hexagonal La₅Pt₃ in #193 by r2SCAN -> real relative permittivity (n² − k²) at 633 nm -13, optical dielectric constant (imaginary part, 633 nm) 15